{"compound": "In diffusion along the Σ7 (21-30)[0001] symmetric tilt grain boundary in hcp Ru", "method": "r²SCAN", "remark": "this method missed its lab check", "substitutional In energy relative to the most stable In site there [eV]": 0.00, "energy of substitutional In paired with an Ru-site vacancy, relative to the lowest-energy In state there [eV]": 0.95, "relative energy of the In interstitial or interstitialcy, referenced to the most stable In state there [eV]": 1.08}